| Crystal | Symmetry | System | Method | Remark | Result |
|---|---|---|---|---|---|
| In-Ga-Zn oxide (amorphous, 4:1:1 metal atomic ratio) | - | O atom (bonded to 2 In and 2 Ga at 1.93 to 2.27 Å), quenched, defect-free, sample ID 3 | HSE06 on r2SCAN geometries | such values missed their lab check; a learned potential made the glass | ¹⁷O C_Q 3.99 MHz |
| Si(001)-(2×1):H surface | - | band of the rock of SiH2 bonded to two Si (mixed with the rock of GeH2 bonded to two Si; one mode per cell) at the reacting site before the step H* + H* → H2(g) (with both atoms from the first of two neighbouring top atoms that aren't dimerised (SiH-H and GeH-H); each site atom also has an outer H), 2.4 nm² surface cell | r2SCAN+rVV10 | less sure, as it couples to atoms that were held | ω_harm 412 cm⁻¹; harmonic band position after H → D exchange 312 cm⁻¹ |
| orthorhombic PtY2 | Pnma | DFT-r2SCAN optimised structure, b_0 < a_0 < c_0 | HSE06 + Boltzmann transport with a constant mean free path | not checked against measurements | [ρ(B) − ρ(0)]/ρ(0) (orbital, B ⊥ J, mean of three axes, Bλ = 100 T nm) 2.4 %; [ρ(B) − ρ(0)]/ρ(0) (orbital, B ⊥ J, mean of three axes, Bλ = 1000 T nm) 52 %; orbital Δρ_∥/ρ_0 averaged over three axes at Bℓ = 100 T·nm 0.86 %; orbital Δρ_∥/ρ_0 averaged over three axes at Bℓ = 1000 T·nm 14 % |
| gaseous PMe2(OiPr) | - | - | PBE0-D3(BJ) | - | electric dipole moment 0.35 D; E_HOMO -6.37 eV; computed energy difference between the LUMO and the HOMO 6.24 eV; ZPE correction to the electronic energy 456.6 kJ/mol; standard molar entropy at 298 K 409 J/(mol K); harmonic wavenumber of the strongest infrared band 1014 cm⁻¹ |
| adsorbed AlI on Mo(110) | - | - | detailed balance with unit sticking on r2SCAN+rVV10//rev-vdW-DF2 | the same calculation in rev-vdW-DF2 missed its lab check on binding energies | log10 of the rate constant for desorption in s⁻¹ at 200 °C -22.2; log10 of the rate constant for desorption in s⁻¹ at 300 °C -15.6; log10 of the rate constant for desorption in s⁻¹ at 400 °C -10.9 |
| gas-phase reaction GeH3(OEt) → GeH2 + EtOH | - | - | transition-state theory on PBE0-D3(BJ) | not checked against measurements | log10 k∞ (s⁻¹) at 200 °C -11.4; log10 k∞ (s⁻¹) at 300 °C -7.0; log10 k∞ (s⁻¹) at 400 °C -3.9 |
| 4H-SiC (P63mc) with a substitutional As concentration of 1.0×10²¹/cm³ (2.08% of Si lattice sites) | - | periodic supercell, dopant charge state q = 0, k site next to 4 C, undoped r2SCAN cell parameters, site point group 3m, SOC not included | r2SCAN | the same calculation in HSE06 missed its lab check; another form is close in energy, and other methods may prefer it | computed bandgap shift of the undoped host with the same number of added electrons and a uniform compensating background -0.009 eV; Drude effective mass of the pure host with as many conduction electrons on a homogeneous positive background 0.429 m₀; bare free-carrier plasmon energy of the impurity-free host with the same number of added electrons in jellium 1.80 eV |
| gas-phase reaction GeMe3(NiPr2) → GeMe3(NHiPr) + propene | - | - | CCSD(T)//PBE0-D3(BJ) | not checked against measurements | ΔH_298K for the reaction 57.5 kJ/mol |
| gas-phase reaction SiMe2(NMe2)2 → SiMe(NMe2)2 + Me | - | - | a collision-limit estimate on ωB97M(2)//PBE0-D3(BJ) | not checked against measurements | log10 of the upper-bound first-order rate constant (s⁻¹) in the high-pressure limit at 200 °C -24.0; log10 of the upper-bound first-order rate constant (s⁻¹) in the high-pressure limit at 300 °C -16.5; log10 of the upper-bound first-order rate constant (s⁻¹) in the high-pressure limit at 400 °C -11.2 |
| gas-phase electron-impact dissociative ionization MoH2Cl + e⁻ → H⁺ + MoHCl + 2e⁻ | - | - | ωB97M-V//ωB97X-D3(BJ) | not checked against measurements | thermochemical threshold at 0 K 15.91 eV |
| organosilicate glass (SiCOH) with CH3/Si = 2/3 (Si27C18O45H54 model) | - | one Ne atom, passing through the bottleneck of one cell (ring of 13 Si and 13 O), centred 1.42 Å from the nearest atom of the undeformed glass, tightest contact Ne to H at 2.31 Å | r2SCAN on r2SCAN+rVV10 geometries | not checked against measurements; the glass is a bond-switching model | permeation activation energy E_P (maximum along the most favorable pathway through the glass, measured from the free gas) 0.21 eV; diffusion activation energy E_D (maximum along the most favourable pathway through the glass, measured from the most stable site) 0.28 eV |
| cubic Cu (copper) | Fm-3m | one carbon atom captured by a single vacancy, C adjacent to 5 Cu | r2SCAN | - | Bader charge on C -0.80 e; C Bader volume 10.1 Å³ |
| clean (110) facet of W | - | reaction Mo(NMe2)4 → Mo(NMe2)3* + NMe2* (Mo(NMe2)4 = tetrakis(dimethylamido)molybdenum) at a full inhibitor layer of bis(dimethylamino)dimethylsilane (bound by SiMe2(NMe2)2 → SiC4H12N* + C2H6N*; 1.3 per nm²), less one molecule per cell,, surface cell area 1.48 nm² | rev-vdW-DF2//r2SCAN+rVV10 | not checked against measurements; the inhibitors move aside, over an unknown barrier | E_TS − E(separated reactants) -2.41 eV; activation barrier from the adsorbed state 0.29 eV; shift of the transition-state energy by the inhibitor, inhibited less uninhibited surface, each at its best site 1.83 eV; reaction energy with the products still adsorbed, referenced to the separated reactants -3.06 eV |
| amorphous SiO2 with 4.1 OH groups/nm² | - | C atom (in CH3In; bonded to 3 H and In) of the adsorbed product of the step O-H* + O-InMe2* → (O)2InMe* + CH4 (earlier: InMe3 binds at O-H and loses Me as CH4), surface coverage 0.69 nm⁻² | r2SCAN ΔSCF on r2SCAN+rVV10 geometries | not checked against measurements; one small patch, and a learned potential made the glass; the surface is metastable, as it has a lower form; the product may have lower forms | C 1s core-electron binding energy shift (ΔCEBE) from C attached to 3 H and one In in gaseous Me3In 1.14 eV; initial-state part of the C 1s shift (relative to C bonded to 3 H and In in gaseous InMe3) 1.75 eV; final-state (screening) part of the C 1s shift (relative to C bonded to 3 H and In in gaseous InMe3) -0.61 eV |
| interstitially N-doped Σ5 (310)[001] symmetric tilt GB in CsCl-type RuAl | - | solute coverage 3.55 atoms/nm² | PBEsol + Landauer transport | the same calculation in r2SCAN missed its lab check on pure metals' clean boundaries | segregation-induced change in GB specific resistance 0.5 fΩ m²; resistance-area product 2.73 fΩ m²; mean probability of electron backscattering at the interface 78.2 %; G/A (Landauer) 0.2861 ×10¹⁵ S/m² |
| surface reaction MoNF3(ads) → MoF3(ads) + N(ads) on the Mo/N termination of β-Mo2N(001) | - | - | RPBE//rev-vdW-DF2 | - | forward barrier E_a,fwd, referenced to the adsorbed reactant 2.06 eV |
| gas-phase reaction Sn(hfac)2 → Sn(hfac) + hfac | - | hfac: hexafluoroacetylacetonato | PBE0-D3(BJ) | - | shortest Sn-O bond length to the leaving ligand in the reactant 2.161 Å; longest Sn-O(leaving ligand) distance in the reactant geometry 2.300 Å; total bond order to the leaving ligand (Wiberg-Mayer analysis) 0.78; q_Bader(leaving ligand) in the reactant -0.75 e; electronic dissociation energy with fragments kept at their geometries in the reactant 422 kJ/mol |
| In-Ga-Zn oxide (amorphous, 5:1:6 metal atomic ratio) | - | O atom (bonded to 2 In and 1 Zn; 3.28 Å from the defect) at an O vacancy (charge +2; the missing O was bonded to 1 In, 1 Ga and 2 Zn; nearest metals Zn at 2.0 Å, Ga at 2.1 Å, In at 2.3 Å, Zn at 2.8 Å and Zn at 3.0 Å) | r2SCAN | not checked against measurements; a learned potential made the glass; without the cell's charged background, about 0.2 eV higher per unit of positive charge; with the core hole its sign may differ | initial-state O 1s core-level shift (CLS) from the mean O binding energy in the defect-free film -0.10 eV; ΔE_B(O 1s, initial state) with respect to the same site in the defect-free cell 0.07 eV |
| anatase cell of 8 TiO2 units with 2 In and 1 Mo occupying Ti positions | - | energetically most favorable arrangement found, stress-free cell (P1), referred to ideal anatase axes with a ≤ b, mechanically clamped single-domain response at 0 K | r2SCAN+rVV10 with PBEsol's Born charges and ε∞ | this method missed its lab check; the cell is polar, so this may be a frozen ferroelectric's response | smallest principal component of the static permittivity tensor 19.4; intermediate principal value of the static permittivity tensor 34.3; ε_static (largest eigenvalue) 67.7 |
| tetragonal Al3Ti (titanium trialuminide) | I4/mmm | atomic site-swapping disorder, Al3Ti-type structure, Bragg-Williams order parameter 0.50, 1 for perfect order and 0 for a random alloy, static atoms, direction-averaged | r2SCAN + Kubo-Greenwood on PBEsol geometries | not checked against measurements; a cell changed shape, which a film might not allow | residual (zero-temperature) resistivity 146 micro-ohm cm |
| polar orthorhombic (Pca21) ZrO2 with Se on 1.56% of the anion sites | - | supercell of Zr32O63Se, σ_ij = 0 for all components | LDA | - | tr(ε^S)/3 (static, relative) 25.2; static relative permittivity ε_r along the long axis a at constant strain 22.0; clamped static relative permittivity along b 27.6; polar-axis (c) static dielectric constant, strain-clamped 25.9 |
| β-Si3N4(0001) surface with 6.0 NH2/nm² and 6.0 NH/nm² | - | reaction N-H* + HfCl4 → N-HfCl3* + HCl (first ligand exchange), 1.50 nm² supercell | r2SCAN+rVV10 | - | zero-point correction to E_TS, with the separated reactants as the zero of energy -0.08 eV; zero-point energy correction to the reaction energy from the separated reactants to the separated products -0.12 eV |
| monoclinic hafnium(IV) oxide | - | Au substituting for Hf (Au_Hf), charge -3, atom: O with 3 Hf at 2.04 to 2.15 Å, 2.4 Å from the defect | PBEsol ΔSCF on r2SCAN geometries | such values missed their lab check | O 1s binding energy shift with respect to the corresponding site in the pristine bulk -1.32 eV; O 1s binding energy minus its site-averaged value in the defect-free lattice -1.08 eV |
| t-phase (P42/nmc) HfO2 with Sn dopants on 3.12% of cation sites and non-charge-compensating vacancies on 1.56% of O sites | - | σ = 0, single SQS configuration, Hf31SnO63 | PBEsol | not checked against measurements; the cell is held, and may deform if free | one third of the trace of the optical dielectric tensor 5.26 |